DFT results

HSE06-D3(BJ)//r2SCAN+rVV10 run on amorphous SiO2 with 4.1 OH per nm², etch step (*O)SiF3 + FNO(g) → *ONO + SiF4(g) (FNO breaking the last Si-O back bond; once the site has reacted with 2 HF), at the Si that starts bonded to F at 1.56, F at 1.57, F at 1.57 and O at 1.60 Å, whose 1.60 Å bond breaks, 1.45 nm² cell (remark: r2SCAN+rVV10 missed its lab check on barriers; a lower path may exist; one patch of a glass that a learned potential made; one site of one small amorphous model; the surface is metastable, as it has a lower form) finished: barrier height ΔE‡ above the adsorbed pre-reaction complex = 0.43 eV, ETS (relative to separated reactants) = 0.10 eV, reverse barrier from an intermediate = 0.32 eV, overall Ea (max. rise from any state to a later one, incl. desorption) = 0.43 eV
PBE0-D3(BJ) on r2SCAN+rVV10 geometries run on amorphous SiBCN network in which 8% of the atoms are hydrogen (simulation cell Si28B24N54C8H10), reaction Si-C + NH3 → Si-NH2 + H-C of one molecule with one Si-C bond, averaged over 3 representative bonds (remark: barely checked against measurements; the glass is a bond-switching model; this glass's gap and easiest reactions may be those of defects; probably about 0.2 eV too low, to judge by coupled cluster on molecules; many such bonds gave no path; at some sites the attacked bond doesn't fully break; the search may have missed a lower form; at some sites a higher saddle may lie on the way; at some sites the H passes by way of another atom; at some sites it includes the molecule's move from another atom, where it may react more easily) finished: reaction barrier measured from the molecule's most stable state beside the bond = 2.78 eV
optB88-vdW//r2SCAN+rVV10 run on bare Mo(110), reaction WF6 → WF5* + F*, 1.12 nm² cell (remark: r2SCAN+rVV10 missed its lab check on barriers; a higher saddle may lie on the way; a lower path may exist; the adsorbed molecule has a nearly broken bond) finished: barrier height measured from the adsorbed state = 0.57 eV
HSE06-D3(BJ)//r2SCAN+rVV10 run on Si(100)-(2×1):H with one H on each dimer atom, etch step (*Si)2(*SiH)SiH + HF(g) → (*Si)(*SiH)SiHF + *SiH (HF breaking the Si-Si back bond), surface unit cell of 1.18 nm² (remark: r2SCAN+rVV10 missed its lab check on barriers) finished: barrier height measured from the adsorbed state = 1.83 eV, ETS relative to the separated reactants = 1.65 eV, reverse barrier = 1.97 eV, overall activation energy, taken as the largest climb from any state to a later one = 1.83 eV
r2SCAN+rVV10 run on β-Si3N4(0001) surface with 6.0 NH2/nm² and 6.0 NH/nm², reaction N-SiH2(NEt2)* + H → N-SiH(NEt2)* + H2 (hydrogen abstraction by a radical; following N-H* + SiH2(NEt2)2 → N-SiH2(NEt2)* + HNEt2; the grafted Si is bonded to one NH of the surface), 1.50 nm² surface cell (remark: not checked against measurements; no saddle was found) finished: activation barrier (from the start of the path) = 0.00 eV, overall Ea (max. rise from any state to a later state, incl. desorption) = 0.06 eV
r2SCAN+rVV10 run on bare Ru(0001) surface, reaction Ti(NMe2)3* → Ti(NMe2)2* + NMe2* (further dissociation; following Ti(NMe2)4 → Ti(NMe2)3* + NMe2*; the grafted Ti is bonded to three Ru of the surface), surface cell area 1.01 nm² (remark: not checked against measurements) finished: activation barrier = 0.67 eV, reverse barrier = 0.09 eV
rev-vdW-DF2//r2SCAN+rVV10 run on otherwise clean Si0.5Ge0.5(001)-(2×1) strained to the Si lattice constant (−2.0%), reaction Cl* + H* → HCl(g) (recombinative desorption) at neighbouring atoms of two dimers in one row (Ge-Cl and Ge-H), surface cell area 2.36 nm² (remark: r2SCAN+rVV10 missed its lab check on barriers; one random arrangement of the alloy; the saddle may be that of another motion) finished: activation barrier = 1.15 eV, Eb,rev referenced to the adsorbed products = 0.13 eV, effective energy barrier including the desorption step (largest climb from any state to any later state) = 1.43 eV
HSE06-D3(BJ)//r2SCAN+rVV10 run on AlN(10-10) passivated with NH2 on Al and H on N, one on each top-layer atom, reaction N-H* + SiH2Cl2 → N-SiH2Cl* + HCl (first ligand exchange), surface cell area 0.93 nm² (remark: r2SCAN+rVV10 missed its lab check on barriers; a barrierless path may exist; a higher saddle may lie on the way; the saddle may be that of another motion) finished: ΔE‡ (from the adsorbed state) = 1.44 eV, TS energy vs. separated reactants = 0.15 eV, reverse barrier from an intermediate = 1.62 eV, effective energy barrier including the desorption step (largest climb from any state to any later state) = 1.44 eV
optB88-vdW//r2SCAN+rVV10 run on a-HfO2 with an OH site density of 6.7 sites/nm², reaction O-H* + SiMe2(tBu)(NMe2) → O-SiMe2(tBu)* + HNMe2 (SiMe2(tBu)(NMe2) = (tert-butyl)(dimethylamino)dimethylsilane), 1.19 nm² surface unit cell (remark: r2SCAN+rVV10 missed its lab check on barriers; one patch of a glass that a learned potential made) finished: barrier height measured from the adsorbed state = 1.27 eV, apparent activation energy relative to the separated reactants = 0.01 eV
rev-vdW-DF2//r2SCAN+rVV10 run on H-covered (000-1) surface of the 4H polytype of SiC, with bilayer steps, reaction SiH2Cl2(g) + H* → SiH2Cl* + HCl(g) (exchange with a surface group; the two bonds swap partners) at a surface Si atom at a step's edge, surface cell area 2.62 nm² (remark: not checked against measurements; a higher saddle may lie on the way) finished: ΔE‡ (from the adsorbed state) = 2.32 eV, TS energy vs. separated reactants = 1.95 eV, Eb,rev referenced to the adsorbed products = 1.36 eV, effective energy barrier including the desorption step (largest climb from any state to any later state) = 2.32 eV
r2SCAN+rVV10 run on bare Ag(111) surface, etch step HF(g) → F (on 1 Ag) + H (on 3 Ag) (HF breaking its H-F bond), surface unit cell of 1.15 nm² (remark: not checked against measurements) finished: barrier height measured from the adsorbed state = 1.15 eV, ETS relative to the separated reactants = 0.94 eV, reverse barrier = 0.58 eV
ωB97M-V//r2SCAN+rVV10 run on hydroxylated bixbyite In2O3(111), with 3.4 bridging OH per nm², reaction O-ZnEt* + H2O → O-Zn(OH)* + C2H6 (co-reactant's ligand exchange; following O-H* + ZnEt2 → O-ZnEt* + C2H6; the grafted Zn is bonded to one O and one OH of the surface), 1.78 nm² cell (remark: r2SCAN+rVV10 missed its lab check on barriers) finished: ΔE‡ (from the adsorbed state) = 1.38 eV, TS energy vs. separated reactants = 0.35 eV, Eb,rev referenced to the adsorbed products = 1.14 eV
r2SCAN+rVV10 run on bare Cu(111) surface, reaction BuPO3H2 → C4H10O3P* + H* (by C-H scission; BuPO3H2 = butylphosphonic acid), 1.48 nm² surface unit cell (remark: this method missed its lab check on barriers) finished: barrier height measured from the adsorbed state = 1.54 eV, apparent activation energy relative to the separated reactants = 0.19 eV
ωB97M-V//r2SCAN+rVV10 run on amorphous Si2N2O surface terminated with 1.7 NH2, 3.4 OH and 3.4 NH groups per nm², reaction N-H* + Si3H8 → N-SiH2(SiH3)* + SiH4, 1.18 nm² surface unit cell (remark: r2SCAN+rVV10 missed its lab check on barriers; its edge-sharing tetrahedra may be unusually reactive; one patch of a glass that a learned potential made; the slab has a lower form) finished: barrier height measured from the adsorbed state = 1.78 eV, apparent activation energy relative to the separated reactants = 1.09 eV
r2SCAN+rVV10 run on bare Rh(111) surface, reaction Br* + H* → HBr (ligand's removal by adsorbed hydrogen; following HBr → Br* + H*), surface cell area 0.99 nm² (remark: not checked against measurements; r2SCAN+rVV10's magnetism here may be an artefact; the products lie above the transition state; the saddle covers only part of the step) finished: activation barrier = 0.16 eV, effective energy barrier including the desorption step (largest climb from any state to any later state) = 2.54 eV
rev-vdW-DF2//r2SCAN+rVV10 run on otherwise clean Al0.25Ga0.75N(10-10) surface, reaction NH3(g) + CH3* → NH2* + CH4(g) (exchange with a surface group; the molecule's H atom bonds to the surface group's C atom, and the rest of the molecule stays on the surface) at a surface Ga atom, H adsorbed on a neighbouring N atom, 1.29 nm² slab cell (remark: not checked against measurements; a higher saddle may lie on the way; one random arrangement of the alloy; the barrier may be largely the molecule's release from another site; the saddle covers only a later part of the step) finished: ΔE‡ (from the adsorbed state) = 1.46 eV, TS energy vs. separated reactants = -0.07 eV, Eb,rev referenced to the adsorbed products = 0.55 eV